First-principles data

HSE06 run on h-BN (P63/mmc), B on N's site next to Si on B's site, at the measured lattice, charge 0, spin 1/2, about Cs symmetry finished: total spin population on the B atoms = 0.66 electrons, total spin population on the N atoms = 0.22 electrons, total spin population on the Si atoms = 0.12 electrons